Computed values

Formula & Symmetry & System & Functional & Remark & m$_{e}$* [m₀] & lab value \\
\hline
Mg$_{10}$N$_{4}$S$_{3}$Se & #1 & - & HSE12s+SOC & - & 0.26 & - \\
copper metavanadate & #2 & -1% uniaxial strain along [001] & HSE06 & doubtful & 2.35 & - \\
AuBr$_{6}$Ta & #148 & at 2 GPa & mTASK & - & 0.77 & - \\
Sr3Hf2S7 & I4/mmm & on the lattice of Ba3Hf2S7 & r2SCAN & - & 0.28 & - \\
C$_{4}$H$_{4}$N$_{6}$O$_{5}$ & #14 & - & rVV10 & - & 1.93 & - \\
Li2ThBi2 & P-3m1 & - & TM & - & 0.34 & - \\
PbCd2S3 & P3m1 & - & r2SCAN & - & 0.72 & - \\
Ba2Ca4TiO8 & I4/mmm & - & r2SCAN & - & 1.14 & - \\
Pb2Sn2HgS5 & Cm & +0.5% biaxial strain in the (001) plane & SCAN+rVV10 & - & 0.33 & - \\
AuIrS$_{4}$ & #10 & +1.5% biaxial strain in the (001) plane & HSE06 & - & 0.50 & - \\
Mg$_{2}$O$_{8}$P$_{2}$Sr & #148 & - & r2SCAN & - & 0.44 & - \\
AgH$_{4}$NTe$_{4}$W & #82 & - & rev-vdW-DF2 & - & 2.72 & - \\
monoclinic Ga₂SeSTe & Cc & applied [010]–[001] shear of +4.5% & LAK & doubtful & 0.45 & - \\
AgCd2GaS4 & Pmn21 & -2.4% uniaxial strain along [001] & PBEsol+D3(BJ) & - & 0.14 & - \\
Cd4SSe2Te & I-42m & - & AM05 & - & 0.07 & - \\
Cd$_{2}$O$_{8}$Sn$_{3}$ & #12 & - & PBEsol & - & 0.21 & - \\
C$_{22}$H$_{14}$N$_{2}$ & #14 & at 1 GPa & r2SCAN+rVV10 & - & 1.39 & - \\
Al$_{2}$As$_{2}$GaP & #44 & +6.75% shear strain between [100] and [001] & PBEsol & doubtful: the differences between the cells may be largely numerical noise or rounding & 0.32 & - \\
CsAuHgO2 & Cmme & - & MGGAC & - & 1.25 & - \\
fcc argon & - & +0.8% biaxial strain in the (111) plane & GLLB-SC & - & 0.65 & unstrained Ar (solid, Fm-3m): electron mass = 0.45 m_e (from Wannier series of CH3I impurity, impurity exciton spectra) \\
N$_{2}$OTaY & #99 & at 10 GPa & r2SCAN & - & 0.23 & - \\
GaB3NPAs2 & Cm & - & LDA & - & 0.48 & - \\
CdN$_{2}$Zr & #156 & - & BLYP & - & 0.24 & - \\
CsF$_{2}$I & #166 & - & PBEsol & - & 0.87 & - \\